Calculated properties

Compound  System  Method  Remark  Fault energy [mJ/m²]
intrinsic stacking fault (ISF) on the (111) plane of random zincblende Cd₀.₂₅Zn₀.₇₅Te  without solute segregation  PBEsol on r²SCAN geometries  the same calculation in r2SCAN missed its lab check  17.2